Computed values

atomic N adsorbed on bare TiN(111), ending in Ti, surface concentration 1.08E14 cm-2 / RPBE (remark: the slab's magnetism is unchecked) / shortest bond from adsorbate N to surface Ti 1.95 Å